r²SCAN gives orthorhombic palladium monogermanide(111) a specific surface energy of 1.1 J m⁻².
r²SCAN predicts that Sc3V7C8(100) (I4/m) has a specific surface energy of 2.3 J m⁻².